DFT results

ZrAgSn [P-62m]
functional: PET-MAD-S 1.6 (machine-learned potential)
compression modulus: 98 GPa

YCrNi6 [P4/mmm]
functional: DFT-PBEsol
compression modulus: 172 GPa